First-principles data

* EuMn₂C₂ [Fddd, no. 70]: PBE+U largest spin moment on one atom 6.640 μB
* La2CrFeO6 [P21/c]: PBE+U largest spin moment on one atom 4.270 μB
* Bi₂FeAlO₆ [R3, no. 146], +3% (0001) biaxial strain, out-of-plane dimension fixed: vdW-DF-cx (remark: not the ground state) largest spin moment on one atom 3.948 μB
* BaSrMn₂O₆ [P6̄m2, no. 187], ferromagnetic (0001) planes stacked antiferromagnetically: DFT (r2SCAN) largest spin moment on one atom 2.699 μB, energy relative to the ferromagnetic start -169.6 meV per Mn atom